r2SCAN+rVV10 gives ZrGeTe3Se in #31 a lightest in-plane hole effective mass of 0.75 m₀ and an in-plane hole effective mass anisotropy (max/min) of 1.1.